First-principles data

Q: What does r2SCAN give for NiCuAg₆La₄ in Fmm2 (remark: doubtful: the cell and its end members may not have kept one structure)?
A: The enthalpy of mixing ΔH_mix from the Pmm2 end members La₂Ag₃Cu and La₂Ag₃Ni is 0.816 meV per atom.